Calculated properties

## an O vacancy near the interface of monoclinic HfO2(001) on amorphous SiO2, 2.2 Å into the amorphous SiO2 from interface 1, total charge 0, reaction: among the atoms of Si-Si + HCl, a step that breaks Si-Si and Cl-H and forms Hf-Cl, Hf-O, Si-Cl, Si-O and Si-H
HISS results
remark: one path at one site in one model; not checked against measurements
ΔEIS vs. neutral site + HCl(g): -0.06 eV
energy of the final state with respect to the neutral site plus free HCl: -2.55 eV

## unbroken Si-O bond near the HfO2/SiO2/Si0.75Ge0.25(001) interface (Si0.75Ge0.25 strained to Si), 0.5 Å into the amorphous SiO2 from interface 1, the upper (001) face of Si0.75Ge0.25 against SiO2, total charge 0, reaction: Si-O + HCl → Si-Cl + H-O
r2SCAN+rVV10 results
remark: one path at one site in one model; not checked against measurements
ΔEIS vs. neutral site + HCl(g): 0.25 eV
transition-state energy relative to the isolated neutral site and gas-phase HCl: 0.96 eV
energy of the final state with respect to the neutral site plus free HCl: 0.30 eV

## oxygen vacancy near the interface of silicon (001) with SiO2, 5.9 Å into the amorphous SiO2 from interface 1, total charge 0, reaction: Si-Si + HCl → Si-Cl + H-Si
r2SCAN+rVV10 results
remark: one path at one site in one model; may include a change elsewhere in the stack; not checked against measurements
ΔEIS vs. neutral site + HCl(g): 0.08 eV
transition-state energy relative to the isolated neutral site and gas-phase HCl: 2.03 eV
energy of the final state with respect to the neutral site plus free HCl: 0.50 eV

## an O vacancy near the interface of nitrided SiO2 on the polar faces of 4H-SiC, 0.4 Å into the amorphous SiO2 from interface 1, the Si face, (0001), of 4H-SiC against nitrided SiO2, total charge 0, reaction: Si-Si + HCl → Si-Cl + H-Si
HISS results
remark: one path at one site in one model; may include a change elsewhere in the stack; not checked against measurements
ΔEIS vs. neutral site + HCl(g): 0.36 eV
transition-state energy relative to the isolated neutral site and gas-phase HCl: 1.29 eV
energy of the final state with respect to the neutral site plus free HCl: -0.81 eV